Task: estimate the HSE06 result for Ga3Al2AsN2P2 (Cm).
Answer: calculated smallest direct gap 0.281 eV

Q: What does RPA@r2SCAN give for Ti3SeO5 (P31m)?
A: The energy of formation is -2.69 eV per atom.

Q: What does r2SCAN+D3(BJ)-ATM give for HfNb2TaC4 (Pmmm)?
A: The density of states within about 0.2 eV of the Fermi level is 0.333 states/eV per atom.

Task: estimate the PBEsol result for ScIn2N3 (P-3m1) (-2.25% biaxial strain in the (0001) plane).
Answer: calculated smallest direct gap 1.261 eV

Task: estimate the r2SCAN+SOC result for Nb6CN5 (Amm2).
Answer: density of states within about 0.4 eV of the Fermi level 0.123 states/eV per atom

Task: estimate the r2SCAN result for YFe2GeSi (I4mm) (remark: doubtful: it relaxed to a cell whose proportions differ from the given one's by over 8%).
Answer: net moment 1.02 μB per atom

Task: estimate the HSE03 result for Ba2Zr2AsP (Imma).
Answer: calculated band gap 0.00 eV

Q: What does SG4 give for WAg2Cu (P4/mmm)?
A: The calculated band gap is 0.00 eV.

Task: estimate the PBEsol result for MnFe2ZnN (P4/mmm) (+2% biaxial strain in the (110) plane, other dimensions held).
Answer: lowest optical phonon at the zone centre (negative if imaginary) 157.0 cm⁻¹

Q: What does HSE06 give for ZrRuFePb (F-43m)?
A: The lowest optical phonon at the zone centre (negative if imaginary) is 166.0 cm⁻¹.

Q: What does r2SCAN give for ordered In0.25Ga0.75P (P-43m) (on the lattice of InGa3As4)?
A: The calculated band gap is 0.92 eV.

Q: What does Tersoff (force field) give for 2H-Ge (-1.5% uniaxial strain along [1-100])?
A: The energy relative to the unstrained cell is 2.300 meV/atom and the uniaxial stress, positive in tension is -2.168 GPa.